Relaxed structures from a DFT study of the reaction O-H* + Si2Cl6 → O-SiCl3* + SiHCl3 (first ligand exchange; SiCl3 = trichlorosilyl) on amorphous SiO2 with 4.1 OH per nm²

They can include metastable forms, forms that only their symmetry keeps from distorting, and reference structures, such as a clean host or a free molecule. Many lattices were held, and may come from another functional. Learned potentials proposed many of the starting structures, and made any amorphous part.

A slab (6 Cl, 12 H, 60 O and 31 Si atoms), relaxed in r2SCAN+rVV10 with the first 34 atoms held:
109
Lattice="12.0481 0 0 -0.1842 12.0409 0 0 0 27.5" pbc="T T F"
H 6.495 8.504 6
H 1.397 2.37 6.221
H 5.891 4.253 6.189
H 11.44 11.547 6.236
O 0.269 11.59 6.618
O 0.771 2.226 6.933
O 8.161 3.645 7.092
H 10.634 4.226 7.212
Si 6.606 3.958 7.436
Si 6.571 8.685 7.449
Si 0.771 0.764 7.654
O 7.192 10.182 7.744
H 2.94 4.14 7.884
Si 9.444 3.98 8.027
O 5.941 2.668 8.148
O 7.549 7.546 8.092
O 5.076 8.57 8.086
O 2.237 0.405 8.21
O 6.488 5.182 8.481
O 9.145 0.083 8.704
O 11.695 0.874 8.784
O 9.067 5.368 8.81
O 3.884 10.753 8.875
O 9.703 2.679 8.951
Si 7.654 6.183 8.968
Si 7.948 10.878 9
Si 3.326 0.06 9.346
Si 10.2 1.178 9.301
Si 4.285 9.267 9.312
O 8.806 9.659 9.647
O 2.968 8.441 9.835
O 6.863 11.426 10.101
O 5.329 9.28 10.562
O 2.308 11.819 10.685
Si 3.009 4.291 9.329
O 2.991 5.886 9.471
O 4.472 1.165 9.662
Si 5.365 2.518 9.671
O 4.38 3.749 9.99
O 1.798 3.572 10.137
O 7.319 6.42 10.535
Si 2.844 7.023 10.578
O 6.532 2.632 10.806
O 10.354 1.09 10.902
Si 9.198 9.473 11.214
O 1.4 6.808 11.291
O 10.688 9.993 11.491
O 11.729 3.271 11.563
O 4.133 7.028 11.578
Si 1.297 3.307 11.657
O 9.003 7.959 11.712
Si 7.11 11.491 11.706
O 9.05 3.176 11.788
Si 10.455 2.349 11.928
Si 4.962 8.4 11.91
O 7.967 0.864 12.026
Si 7.611 2.437 12.007
Si 7.656 7.082 11.964
Si 2.016 0.284 12.141
O 8.184 10.363 12.106
O 1.953 1.917 12.217
O 0.343 11.78 12.379
O 6.408 7.997 12.491
O 1.708 4.577 12.614
O 5.871 11.329 12.735
Si 1.186 6.12 12.751
O 3.969 9.262 12.844
Si 11.438 10.561 12.802
O 7.94 6.045 13.165
O 0.25 9.299 13.339
O 2.774 11.635 13.272
O 10.735 1.799 13.414
O 11.731 6.13 13.377
O 7.121 2.761 13.515
O 1.984 7.163 13.727
O 10.392 11.197 13.889
Si 3.381 10.284 13.952
Si 1.19 8.451 14.359
Si 5.958 11.289 14.389
Si 10.297 0.669 14.487
H 8.029 10.449 14.57
Si 8.252 6.459 14.72
O 9.713 7.195 14.726
O 8.736 0.929 14.78
Si 7.387 1.857 14.867
Si 11.206 6.623 14.857
O 2.289 9.507 14.878
O 7.132 10.27 14.877
O 4.576 10.682 14.943
O 6.22 0.742 14.963
H 7.039 8.33 15.142
Cl 1.636 2.997 15.407
O 7.121 7.389 15.368
O 0.166 7.78 15.429
O 8.387 5.106 15.617
O 11.099 0.846 15.875
H 9.291 4.958 15.95
O 11.106 5.374 15.896
H 11.896 0.331 16.038
H 7.601 3.71 16.04
O 7.338 2.774 16.17
H 11.893 5.001 16.309
Cl 4.426 3.312 17.173
Cl 1.769 11.651 17.168
Si 2.424 3.119 17.281
Cl 1.582 4.754 18.184
Si 1.87 1.188 18.472
Cl -0.004 1.329 19.227
Cl 3.206 0.876 19.963

A slab (6 Cl, 12 H, 60 O and 31 Si atoms), relaxed in r2SCAN+rVV10 with the first 34 atoms held:
109
Lattice="12.0481 0 0 -0.1842 12.0409 0 0 0 27.5" pbc="T T F"
H 6.495 8.504 6
H 1.397 2.37 6.221
H 5.891 4.253 6.189
H 11.44 11.547 6.236
O 0.269 11.59 6.618
O 0.771 2.226 6.933
O 8.161 3.645 7.092
H 10.634 4.226 7.212
Si 6.606 3.958 7.436
Si 6.571 8.685 7.449
Si 0.771 0.764 7.654
O 7.192 10.182 7.744
H 2.94 4.14 7.884
Si 9.444 3.98 8.027
O 5.941 2.668 8.148
O 7.549 7.546 8.092
O 5.076 8.57 8.086
O 2.237 0.405 8.21
O 6.488 5.182 8.481
O 9.145 0.083 8.704
O 11.695 0.874 8.784
O 9.067 5.368 8.81
O 3.884 10.753 8.875
O 9.703 2.679 8.951
Si 7.654 6.183 8.968
Si 7.948 10.878 9
Si 3.326 0.06 9.346
Si 10.2 1.178 9.301
Si 4.285 9.267 9.312
O 8.806 9.659 9.647
O 2.968 8.441 9.835
O 6.863 11.426 10.101
O 5.329 9.28 10.562
O 2.308 11.819 10.685
Si 3.018 4.3 9.328
O 3.012 5.896 9.459
O 4.47 1.166 9.661
Si 5.365 2.517 9.67
O 4.385 3.751 9.991
O 1.808 3.6 10.153
O 7.318 6.419 10.535
Si 2.851 7.022 10.576
O 6.529 2.627 10.81
O 10.352 1.089 10.902
Si 9.197 9.47 11.214
O 1.407 6.787 11.283
O 11.725 3.278 11.534
O 10.687 9.989 11.495
O 4.133 7.03 11.583
Si 1.291 3.315 11.662
O 9 7.957 11.711
Si 7.111 11.49 11.705
O 9.046 3.182 11.766
Si 10.453 2.363 11.906
Si 4.959 8.405 11.913
O 7.969 0.863 12.031
Si 7.613 2.436 12.005
Si 7.652 7.082 11.966
Si 2.01 0.283 12.14
O 8.186 10.364 12.105
O 1.943 1.918 12.211
O 0.334 11.784 12.374
O 6.407 8.003 12.49
O 1.666 4.572 12.651
O 5.868 11.324 12.727
Si 1.168 6.128 12.752
O 3.961 9.27 12.84
Si 11.434 10.565 12.806
O 7.931 6.046 13.168
O 2.764 11.639 13.278
O 10.738 1.827 13.399
O 11.705 6.158 13.355
O 0.238 9.311 13.361
O 7.148 2.77 13.517
O 1.967 7.17 13.723
O 10.372 11.215 13.874
Si 3.372 10.284 13.958
Si 10.287 0.689 14.443
Cl 4.231 3.586 14.393
Si 1.178 8.454 14.376
Si 5.956 11.284 14.381
H 8.029 10.438 14.555
Si 8.232 6.461 14.727
O 9.694 7.193 14.74
O 8.741 0.937 14.789
Si 11.188 6.619 14.85
O 6.226 0.739 14.944
Si 7.382 1.862 14.872
H 1.569 2.538 14.875
O 2.29 9.5 14.884
O 7.132 10.268 14.871
O 4.576 10.681 14.938
H 7.027 8.34 15.14
O 7.098 7.397 15.361
O 0.152 7.767 15.433
Si 2.739 3.005 15.626
O 8.353 5.109 15.626
O 11.197 0.883 15.771
O 11.101 5.341 15.855
H 9.257 4.948 15.951
H 7.55 3.707 16.07
O 7.328 2.759 16.186
H 11.914 4.957 16.211
Cl 2.153 4.641 16.725
Cl 3.389 1.553 16.863
Si 11.328 0.362 17.289
Cl 0.483 10.935 17.366
Cl 9.368 11.687 17.938
Cl 11.914 1.924 18.43

A slab (6 Cl, 12 H, 60 O and 31 Si atoms), relaxed in r2SCAN+rVV10 with the first 34 atoms held:
109
Lattice="12.0481 0 0 -0.1842 12.0409 0 0 0 27.5" pbc="T T F"
H 6.495 8.504 6
H 1.397 2.37 6.221
H 5.891 4.253 6.189
H 11.44 11.547 6.235
O 0.269 11.591 6.618
O 0.771 2.226 6.933
O 8.161 3.645 7.092
H 10.633 4.226 7.212
Si 6.606 3.958 7.436
Si 6.571 8.685 7.449
Si 0.771 0.764 7.654
O 7.192 10.182 7.743
H 2.94 4.14 7.884
Si 9.444 3.98 8.027
O 5.941 2.668 8.148
O 7.549 7.546 8.092
O 5.076 8.57 8.086
O 2.237 0.405 8.21
O 6.488 5.182 8.481
O 9.145 0.083 8.704
O 11.695 0.874 8.784
O 9.067 5.368 8.81
O 3.884 10.753 8.875
O 9.703 2.679 8.951
Si 7.654 6.183 8.968
Si 7.948 10.878 9
Si 3.326 0.06 9.347
Si 10.2 1.178 9.301
Si 4.285 9.267 9.312
O 8.806 9.659 9.647
O 2.968 8.441 9.835
O 6.863 11.426 10.101
O 5.329 9.28 10.562
O 2.308 11.819 10.685
Si 3.012 4.292 9.328
O 3.009 5.888 9.46
O 4.474 1.162 9.661
Si 5.366 2.516 9.669
O 4.38 3.745 9.992
O 1.797 3.585 10.142
O 7.322 6.418 10.538
Si 2.853 7.02 10.57
O 6.533 2.628 10.805
O 10.35 1.09 10.903
Si 9.2 9.472 11.214
O 1.406 6.794 11.273
O 10.692 9.984 11.485
O 11.728 3.268 11.566
O 4.135 7.027 11.577
Si 1.297 3.305 11.66
O 9.003 7.959 11.716
Si 7.109 11.49 11.705
O 9.046 3.177 11.787
Si 10.451 2.35 11.928
Si 4.961 8.401 11.911
O 7.962 0.863 12.037
Si 7.607 2.436 12.01
Si 7.656 7.083 11.967
Si 2.013 0.28 12.143
O 8.184 10.362 12.104
O 1.955 1.914 12.211
O 0.338 11.779 12.375
O 6.407 7.999 12.491
O 1.701 4.574 12.625
Si 1.185 6.123 12.737
O 5.866 11.324 12.728
O 3.965 9.258 12.847
Si 11.432 10.562 12.801
O 7.943 6.052 13.173
O 11.722 6.134 13.345
O 2.77 11.629 13.273
O 10.721 1.805 13.418
O 0.236 9.303 13.354
O 7.114 2.767 13.516
O 1.975 7.168 13.713
O 10.354 11.201 13.852
Si 3.372 10.278 13.958
Si 1.179 8.449 14.365
Si 5.952 11.284 14.381
Si 10.284 0.657 14.474
H 8.017 10.416 14.491
Si 8.244 6.466 14.731
O 8.731 0.945 14.802
Si 11.206 6.599 14.836
O 9.715 7.182 14.756
Si 7.372 1.86 14.867
O 2.286 9.497 14.884
O 7.137 10.275 14.864
O 4.576 10.675 14.941
O 6.211 0.74 14.952
H 7.04 8.35 15.139
Cl 1.676 3.067 15.388
O 7.12 7.41 15.369
O 0.162 7.749 15.423
O 8.355 5.116 15.636
O 11.193 0.7 15.805
O 11.124 5.306 15.829
H 11.873 4.7 15.884
H 9.267 4.938 15.93
H 7.555 3.716 16.048
O 7.324 2.771 16.178
H 10.986 1.335 16.499
Cl 2.233 0.211 17.024
Si 2.362 2.225 17.131
Cl 4.277 2.79 17.423
Cl 11.077 2.762 18.398
Si 1.013 3.104 18.815
Cl 1.296 5.116 18.85
Cl 1.447 2.29 20.618

A slab (6 Cl, 12 H, 60 O and 31 Si atoms), relaxed in r2SCAN+rVV10 with the first 34 atoms held:
109
Lattice="12.0481 0 0 -0.1842 12.0409 0 0 0 27.5" pbc="T T F"
H 6.495 8.504 6
H 1.397 2.37 6.221
H 5.891 4.253 6.189
H 11.44 11.547 6.235
O 0.269 11.591 6.618
O 0.771 2.226 6.933
O 8.161 3.645 7.092
H 10.633 4.226 7.212
Si 6.606 3.958 7.436
Si 6.571 8.685 7.449
Si 0.771 0.764 7.654
O 7.192 10.182 7.743
H 2.94 4.14 7.884
Si 9.444 3.98 8.027
O 5.941 2.668 8.148
O 7.549 7.546 8.092
O 5.076 8.57 8.086
O 2.237 0.405 8.21
O 6.488 5.182 8.481
O 9.145 0.083 8.704
O 11.695 0.874 8.784
O 9.067 5.368 8.81
O 3.884 10.753 8.875
O 9.703 2.679 8.951
Si 7.654 6.183 8.968
Si 7.948 10.878 9
Si 3.326 0.06 9.347
Si 10.2 1.178 9.301
Si 4.285 9.267 9.312
O 8.806 9.659 9.647
O 2.968 8.441 9.835
O 6.863 11.426 10.101
O 5.329 9.28 10.562
O 2.308 11.819 10.685
Si 3.016 4.293 9.329
O 3.008 5.889 9.458
O 4.472 1.164 9.662
Si 5.367 2.516 9.67
O 4.385 3.748 9.991
O 1.807 3.585 10.151
O 7.32 6.42 10.536
Si 2.853 7.019 10.571
O 6.534 2.628 10.804
O 10.349 1.087 10.903
Si 9.197 9.473 11.215
O 1.408 6.789 11.276
O 10.685 9.996 11.495
O 11.731 3.266 11.554
O 4.137 7.026 11.576
Si 1.299 3.305 11.666
O 9.003 7.959 11.713
Si 7.108 11.489 11.706
O 9.049 3.176 11.779
Si 10.454 2.351 11.922
Si 4.962 8.401 11.91
O 7.959 0.863 12.038
Si 7.611 2.438 12.008
Si 7.656 7.083 11.966
Si 2.013 0.281 12.142
O 8.184 10.364 12.106
O 1.956 1.915 12.225
O 0.336 11.786 12.374
O 6.409 8.002 12.49
O 1.694 4.569 12.64
Si 1.178 6.118 12.74
O 5.862 11.315 12.723
O 3.963 9.254 12.847
Si 11.432 10.57 12.806
O 7.934 6.049 13.169
O 11.71 6.141 13.336
O 0.244 9.311 13.347
O 2.761 11.623 13.276
O 10.733 1.813 13.411
O 7.127 2.775 13.515
O 1.969 7.161 13.716
O 10.388 11.214 13.892
Si 3.372 10.273 13.957
Si 1.174 8.444 14.36
Si 5.952 11.283 14.377
Si 10.3 0.687 14.491
H 8.027 10.449 14.56
Si 8.228 6.467 14.728
O 9.692 7.202 14.739
O 8.744 0.955 14.802
Si 11.18 6.609 14.823
O 6.223 0.741 14.933
Si 7.382 1.865 14.866
O 2.283 9.489 14.881
O 7.13 10.271 14.87
O 4.573 10.677 14.939
H 7.029 8.351 15.134
O 7.099 7.409 15.361
O 0.141 7.758 15.411
O 8.343 5.12 15.635
Cl 1.722 3.419 15.707
H 11.783 4.655 15.805
O 11.082 5.32 15.815
O 11.114 0.884 15.869
H 9.259 4.943 15.919
H 11.952 0.437 16.022
H 7.536 3.712 16.068
O 7.291 2.769 16.177
Cl 1.819 11.733 17.109
Cl 4.76 1.404 17.809
Si 1.693 3.18 17.753
Si 2.804 1.198 18.249
Cl 11.815 3.098 18.373
Cl 2.634 4.762 18.601
Cl 2.536 0.747 20.208

A slab (6 Cl, 12 H, 60 O and 31 Si atoms), relaxed in r2SCAN+rVV10 with the first 34 atoms held:
109
Lattice="12.0481 0 0 -0.1842 12.0409 0 0 0 27.5" pbc="T T F"
H 6.495 8.504 6
H 1.397 2.37 6.221
H 5.891 4.253 6.189
H 11.44 11.547 6.235
O 0.269 11.591 6.618
O 0.771 2.226 6.933
O 8.161 3.645 7.092
H 10.633 4.226 7.212
Si 6.606 3.958 7.436
Si 6.571 8.685 7.449
Si 0.771 0.764 7.654
O 7.192 10.182 7.743
H 2.94 4.14 7.884
Si 9.444 3.98 8.027
O 5.941 2.668 8.148
O 7.549 7.546 8.092
O 5.076 8.57 8.086
O 2.237 0.405 8.21
O 6.488 5.182 8.481
O 9.145 0.083 8.704
O 11.695 0.874 8.784
O 9.067 5.368 8.81
O 3.884 10.753 8.875
O 9.703 2.679 8.951
Si 7.654 6.183 8.968
Si 7.948 10.878 9
Si 3.326 0.06 9.347
Si 10.2 1.178 9.301
Si 4.285 9.267 9.312
O 8.806 9.659 9.647
O 2.968 8.441 9.835
O 6.863 11.426 10.101
O 5.329 9.28 10.562
O 2.308 11.819 10.685
Si 3.011 4.297 9.331
O 3.007 5.893 9.463
O 4.475 1.162 9.662
Si 5.364 2.517 9.67
O 4.382 3.747 9.991
O 1.801 3.595 10.155
O 7.312 6.428 10.53
Si 2.85 7.021 10.579
O 6.528 2.62 10.819
O 10.336 1.084 10.905
Si 9.207 9.465 11.208
O 1.412 6.793 11.293
O 10.698 9.99 11.458
O 11.731 3.255 11.564
O 4.142 7.026 11.576
Si 1.301 3.316 11.675
O 9.004 7.956 11.711
Si 7.11 11.478 11.702
O 9.047 3.165 11.79
Si 10.457 2.342 11.93
Si 4.964 8.4 11.912
Si 7.61 2.432 12.015
Si 7.656 7.08 11.963
Si 2.018 0.292 12.141
O 7.945 0.853 12.076
O 8.198 10.363 12.104
O 1.97 1.924 12.215
O 0.332 11.809 12.363
O 6.414 8.005 12.494
O 1.684 4.578 12.647
O 5.864 11.284 12.714
Si 1.169 6.129 12.764
O 3.963 9.256 12.845
Si 11.451 10.563 12.765
O 7.934 6.02 13.138
O 0.295 9.326 13.286
O 2.771 11.631 13.268
O 10.723 1.791 13.419
O 11.707 6.181 13.352
O 7.145 2.761 13.541
O 1.976 7.169 13.735
O 10.37 11.176 13.841
Si 3.368 10.278 13.953
Si 1.178 8.463 14.35
H 7.976 10.24 14.333
Si 5.965 11.222 14.362
Si 10.33 0.636 14.474
Si 8.263 6.389 14.708
O 9.68 7.198 14.709
Si 7.409 1.808 14.841
O 7.15 10.213 14.835
O 6.268 0.68 14.932
O 8.802 0.971 14.888
Si 11.187 6.637 14.86
O 2.28 9.512 14.884
O 4.577 10.666 14.938
H 6.997 8.204 15.187
O 7.096 7.262 15.389
O 0.114 7.844 15.394
Cl 1.52 3.063 15.532
O 8.556 5.043 15.544
O 11.246 0.715 15.811
H 7.898 4.354 15.755
O 11.296 5.42 15.904
H 10.462 4.943 16.034
H 11.662 12.019 15.97
O 7.263 2.817 16.109
Cl 2.134 0.072 16.846
H 7.475 2.477 16.984
Si 1.656 2.025 17.26
Cl 10.145 2.997 17.757
Cl 3.186 2.794 18.358
Si 11.753 2.053 18.595
Cl 11.227 0.147 19.077
Cl 0.138 3.05 20.314

A slab (6 Cl, 12 H, 60 O and 31 Si atoms), relaxed in r2SCAN+rVV10 with the first 34 atoms held:
109
Lattice="12.0481 0 0 -0.1842 12.0409 0 0 0 27.5" pbc="T T F"
H 6.495 8.504 6
H 1.397 2.37 6.221
H 5.891 4.253 6.189
H 11.44 11.547 6.236
O 0.269 11.59 6.618
O 0.771 2.226 6.933
O 8.161 3.645 7.092
H 10.634 4.226 7.212
Si 6.606 3.958 7.436
Si 6.571 8.685 7.449
Si 0.771 0.764 7.654
O 7.192 10.182 7.744
H 2.94 4.14 7.884
Si 9.444 3.98 8.027
O 5.941 2.668 8.148
O 7.549 7.546 8.092
O 5.076 8.57 8.086
O 2.237 0.405 8.21
O 6.488 5.182 8.481
O 9.145 0.083 8.704
O 11.695 0.874 8.784
O 9.067 5.368 8.81
O 3.884 10.753 8.875
O 9.703 2.679 8.951
Si 7.654 6.183 8.968
Si 7.948 10.878 9
Si 3.326 0.06 9.346
Si 10.2 1.178 9.301
Si 4.285 9.267 9.312
O 8.806 9.659 9.647
O 2.968 8.441 9.835
O 6.863 11.426 10.101
O 5.329 9.28 10.562
O 2.308 11.819 10.685
Si 3.02 4.298 9.329
O 3.025 5.896 9.451
O 4.472 1.164 9.661
Si 5.367 2.515 9.669
O 4.388 3.749 9.992
O 1.811 3.607 10.159
O 7.325 6.419 10.538
Si 2.856 7.018 10.569
O 6.535 2.623 10.802
O 10.36 1.1 10.903
Si 9.194 9.477 11.217
O 1.411 6.772 11.271
O 10.676 10.012 11.504
O 11.738 3.289 11.553
O 4.136 7.027 11.58
Si 1.306 3.32 11.675
O 9.006 7.962 11.716
Si 7.108 11.496 11.704
O 9.05 3.189 11.759
Si 10.46 2.373 11.911
Si 4.964 8.4 11.913
O 7.976 0.864 12.033
Si 7.621 2.438 11.997
Si 7.661 7.083 11.966
Si 2.009 0.286 12.137
O 8.171 10.359 12.107
O 1.956 1.919 12.211
O 0.328 11.803 12.379
O 6.411 7.996 12.493
O 1.705 4.575 12.659
Si 1.19 6.126 12.749
O 5.86 11.339 12.722
Si 11.418 10.594 12.816
O 3.98 9.256 12.859
O 7.942 6.049 13.172
O 2.768 11.619 13.252
O 10.723 1.845 13.406
O 11.729 6.142 13.364
O 0.227 9.337 13.363
O 7.143 2.778 13.505
O 1.97 7.201 13.699
O 10.354 11.238 13.885
Si 3.378 10.285 13.956
Si 1.178 8.475 14.36
Si 5.951 11.301 14.375
Si 10.3 0.72 14.478
H 8.011 10.431 14.468
Cl 4.782 4.899 14.725
Si 8.252 6.459 14.728
O 9.717 7.184 14.743
O 8.744 0.971 14.825
Si 11.214 6.62 14.85
O 6.218 0.758 14.936
Si 7.378 1.88 14.864
O 2.287 9.516 14.886
O 7.138 10.293 14.857
O 4.574 10.699 14.941
H 7.046 8.341 15.134
O 7.136 7.406 15.38
O 0.157 7.787 15.423
Cl 2.593 1.825 15.484
O 8.379 5.107 15.629
O 11.258 0.961 15.759
O 11.137 5.356 15.878
H 7.553 3.731 16.049
H 9.284 4.948 15.952
O 7.257 2.801 16.163
H 11.941 4.933 16.197
H 11.2 0.372 16.514
Si 4.124 4.795 16.642
Cl 2.504 6.044 16.823
Si 3.335 2.657 17.182
Cl 5.557 5.401 17.934
Cl 4.736 1.459 18.007
Cl 1.795 2.879 18.508

A slab (3 Cl, 11 H, 60 O and 30 Si atoms), relaxed in r2SCAN+rVV10 with the first 34 atoms held:
104
Lattice="12.0481 0 0 -0.1842 12.0409 0 0 0 27.5" pbc="T T F"
H 6.495 8.504 6
H 1.397 2.37 6.221
H 5.891 4.253 6.189
H 11.44 11.547 6.235
O 0.269 11.591 6.618
O 0.771 2.226 6.933
O 8.161 3.645 7.092
H 10.633 4.226 7.212
Si 6.606 3.958 7.436
Si 6.571 8.685 7.449
Si 0.771 0.764 7.654
O 7.192 10.182 7.743
H 2.94 4.14 7.884
Si 9.444 3.98 8.027
O 5.941 2.668 8.148
O 7.549 7.546 8.092
O 5.076 8.57 8.086
O 2.237 0.405 8.21
O 6.488 5.182 8.481
O 9.145 0.083 8.704
O 11.695 0.874 8.784
O 9.067 5.368 8.81
O 3.884 10.753 8.875
O 9.703 2.679 8.951
Si 7.654 6.183 8.968
Si 7.948 10.878 9
Si 3.326 0.06 9.347
Si 10.2 1.178 9.301
Si 4.285 9.267 9.312
O 8.806 9.659 9.647
O 2.968 8.441 9.835
O 6.863 11.426 10.101
O 5.329 9.28 10.562
O 2.308 11.819 10.685
Si 3.017 4.296 9.33
O 3.011 5.892 9.462
O 4.472 1.164 9.661
Si 5.368 2.515 9.671
O 4.387 3.748 9.991
O 1.808 3.593 10.156
O 7.321 6.418 10.536
Si 2.853 7.021 10.575
O 6.531 2.617 10.814
O 10.357 1.095 10.902
Si 9.2 9.467 11.212
O 1.41 6.791 11.285
O 10.693 9.987 11.477
O 11.734 3.283 11.56
O 4.136 7.03 11.581
Si 1.304 3.315 11.674
O 9.005 7.955 11.713
Si 7.113 11.489 11.705
O 9.046 3.181 11.773
Si 10.456 2.366 11.911
Si 4.963 8.403 11.913
O 7.978 0.858 12.039
Si 7.615 2.431 12.013
Si 7.656 7.081 11.966
Si 2.016 0.285 12.142
O 8.186 10.359 12.104
O 1.955 1.919 12.219
O 0.336 11.789 12.376
O 6.411 8.002 12.489
O 1.701 4.577 12.649
O 5.87 11.326 12.726
Si 1.184 6.126 12.753
O 3.968 9.262 12.849
Si 11.438 10.562 12.788
O 7.937 6.047 13.169
O 0.249 9.31 13.336
O 2.77 11.631 13.271
O 10.726 1.818 13.402
O 11.719 6.145 13.354
O 7.148 2.754 13.528
O 1.974 7.173 13.726
O 10.355 11.198 13.845
Si 3.376 10.283 13.959
Si 10.296 0.662 14.438
Si 1.18 8.46 14.366
H 8.009 10.364 14.436
Si 5.963 11.276 14.379
Si 8.237 6.466 14.728
O 9.697 7.207 14.737
O 8.77 0.943 14.836
Si 11.189 6.627 14.838
O 7.142 10.252 14.847
Si 7.399 1.855 14.887
O 2.284 9.51 14.884
O 4.58 10.682 14.939
O 6.249 0.725 14.955
H 7.031 8.345 15.147
O 7.103 7.401 15.361
O 0.144 7.783 15.416
Cl 1.281 2.906 15.626
O 8.362 5.116 15.629
O 11.253 0.767 15.741
H 11.835 4.74 15.94
H 9.272 4.957 15.942
O 11.098 5.358 15.853
H 7.56 3.709 16.073
O 7.326 2.765 16.19
Si 0.134 1.614 16.726
Cl 1.352 0.371 17.731
Cl 11.047 2.7 17.995

A slab (3 Cl, 11 H, 60 O and 30 Si atoms), relaxed in r2SCAN+rVV10 with the first 34 atoms held:
104
Lattice="12.0481 0 0 -0.1842 12.0409 0 0 0 27.5" pbc="T T F"
H 6.495 8.504 6
H 1.397 2.37 6.221
H 5.891 4.253 6.189
H 11.44 11.547 6.235
O 0.269 11.591 6.618
O 0.771 2.226 6.933
O 8.161 3.645 7.092
H 10.633 4.226 7.212
Si 6.606 3.958 7.436
Si 6.571 8.685 7.449
Si 0.771 0.764 7.654
O 7.192 10.182 7.743
H 2.94 4.14 7.884
Si 9.444 3.98 8.027
O 5.941 2.668 8.148
O 7.549 7.546 8.092
O 5.076 8.57 8.086
O 2.237 0.405 8.21
O 6.488 5.182 8.481
O 9.145 0.083 8.704
O 11.695 0.874 8.784
O 9.067 5.368 8.81
O 3.884 10.753 8.875
O 9.703 2.679 8.951
Si 7.654 6.183 8.968
Si 7.948 10.878 9
Si 3.326 0.06 9.347
Si 10.2 1.178 9.301
Si 4.285 9.267 9.312
O 8.806 9.659 9.647
O 2.968 8.441 9.835
O 6.863 11.426 10.101
O 5.329 9.28 10.562
O 2.308 11.819 10.685
Si 3.012 4.299 9.329
O 3.011 5.895 9.458
O 4.474 1.163 9.661
Si 5.361 2.517 9.668
O 4.383 3.749 9.991
O 1.803 3.594 10.149
O 7.315 6.426 10.531
Si 2.849 7.02 10.576
O 6.524 2.62 10.817
O 10.339 1.092 10.904
Si 9.203 9.469 11.212
O 1.409 6.788 11.283
O 10.688 10 11.485
O 11.734 3.272 11.552
O 4.139 7.026 11.575
Si 1.305 3.317 11.67
O 9.001 7.959 11.713
Si 7.107 11.483 11.703
O 9.041 3.18 11.768
Si 10.454 2.365 11.909
Si 4.962 8.399 11.912
Si 7.611 2.437 12.006
Si 7.655 7.079 11.965
Si 2.014 0.287 12.142
O 7.947 0.858 12.072
O 8.189 10.364 12.106
O 1.964 1.92 12.205
O 0.331 11.803 12.38
O 6.411 8.001 12.494
O 1.702 4.577 12.64
O 5.859 11.295 12.713
Si 1.174 6.125 12.756
O 3.966 9.256 12.849
Si 11.437 10.572 12.798
O 7.937 6.022 13.142
O 11.714 6.157 13.346
O 0.249 9.323 13.341
O 2.766 11.624 13.269
O 10.705 1.825 13.403
O 7.152 2.77 13.534
O 1.972 7.178 13.718
O 10.357 11.215 13.86
Si 3.359 10.27 13.958
Si 1.166 8.45 14.369
H 7.977 10.27 14.356
Si 5.953 11.228 14.361
Si 10.313 0.678 14.459
Si 8.269 6.386 14.712
O 9.698 7.169 14.72
Si 7.39 1.815 14.835
O 7.141 10.227 14.84
O 6.249 0.689 14.93
O 8.782 0.973 14.884
Si 11.199 6.586 14.862
O 2.275 9.501 14.887
O 4.568 10.668 14.94
H 7.011 8.212 15.185
O 7.11 7.271 15.39
O 0.134 7.778 15.415
Cl 1.574 2.589 15.503
O 8.542 5.038 15.553
O 11.24 0.812 15.768
H 7.875 4.371 15.795
O 11.281 5.332 15.87
H 10.417 4.916 16.024
O 7.239 2.82 16.105
Si 0.359 1.46 16.656
H 7.188 2.44 16.986
Cl 1.243 12.004 17.491
Cl 11.572 2.603 18.101

A slab (3 Cl, 11 H, 60 O and 30 Si atoms), relaxed in r2SCAN+rVV10 with the first 34 atoms held:
104
Lattice="12.0481 0 0 -0.1842 12.0409 0 0 0 27.5" pbc="T T F"
H 6.495 8.504 6
H 1.397 2.37 6.221
H 5.891 4.253 6.189
H 11.44 11.547 6.235
O 0.269 11.591 6.618
O 0.771 2.226 6.933
O 8.161 3.645 7.092
H 10.633 4.226 7.212
Si 6.606 3.958 7.436
Si 6.571 8.685 7.449
Si 0.771 0.764 7.654
O 7.192 10.182 7.743
H 2.94 4.14 7.884
Si 9.444 3.98 8.027
O 5.941 2.668 8.148
O 7.549 7.546 8.092
O 5.076 8.57 8.086
O 2.237 0.405 8.21
O 6.488 5.182 8.481
O 9.145 0.083 8.704
O 11.695 0.874 8.784
O 9.067 5.368 8.81
O 3.884 10.753 8.875
O 9.703 2.679 8.951
Si 7.654 6.183 8.968
Si 7.948 10.878 9
Si 3.326 0.06 9.347
Si 10.2 1.178 9.301
Si 4.285 9.267 9.312
O 8.806 9.659 9.647
O 2.968 8.441 9.835
O 6.863 11.426 10.101
O 5.329 9.28 10.562
O 2.308 11.819 10.685
Si 3.012 4.297 9.33
O 3.005 5.892 9.459
O 4.473 1.164 9.661
Si 5.362 2.518 9.668
O 4.385 3.751 9.99
O 1.808 3.584 10.154
O 7.314 6.424 10.532
Si 2.849 7.02 10.576
O 6.526 2.621 10.815
O 10.336 1.089 10.904
Si 9.203 9.467 11.212
O 1.41 6.789 11.286
O 11.733 3.267 11.55
O 10.691 9.991 11.483
O 4.141 7.024 11.572
Si 1.304 3.313 11.674
O 9 7.958 11.712
Si 7.106 11.481 11.703
O 9.041 3.174 11.783
Si 10.455 2.36 11.912
Si 4.961 8.398 11.911
Si 7.606 2.436 12.01
Si 7.654 7.079 11.965
Si 2.014 0.284 12.143
O 7.943 0.857 12.074
O 8.193 10.366 12.107
O 1.956 1.917 12.223
O 0.332 11.794 12.367
O 6.411 8.003 12.492
O 1.695 4.575 12.642
O 5.858 11.287 12.711
Si 1.173 6.124 12.758
O 3.963 9.252 12.848
Si 11.446 10.56 12.791
O 7.937 6.026 13.145
O 11.711 6.165 13.344
O 0.26 9.315 13.334
O 2.765 11.62 13.269
O 10.723 1.813 13.403
O 7.137 2.769 13.535
O 1.976 7.171 13.723
O 10.374 11.205 13.861
Si 3.36 10.267 13.958
Si 10.314 0.668 14.448
Si 1.171 8.445 14.37
H 7.981 10.284 14.367
Si 5.952 11.233 14.36
Si 8.266 6.401 14.714
O 9.7 7.177 14.724
Si 7.393 1.813 14.834
O 7.142 10.235 14.844
O 6.243 0.698 14.915
O 8.78 0.957 14.866
Si 11.198 6.589 14.862
O 2.276 9.499 14.889
O 4.57 10.666 14.939
H 7.021 8.24 15.178
O 7.112 7.298 15.382
O 0.135 7.78 15.416
O 8.528 5.056 15.564
H 7.868 4.359 15.735
O 11.241 0.827 15.772
O 11.284 5.33 15.864
H 10.424 4.906 16.012
O 7.295 2.8 16.122
H 7.769 2.532 16.918
Si 11.054 0.846 17.367
Cl 10.126 2.579 17.926
Cl 9.708 11.334 17.944
Cl 0.811 0.757 18.242
